UBi₂O₆ (P3̄m1) | r2SCAN | formation energy per atom -2.17 eV/atom
Hf₂N(001) surface (Pnnm), slab thickness = 6.4 Å | optB88-vdW (remark: doubtful: it includes the strain energy of another functional's geometry) | surface energy σ 2.54 J/m2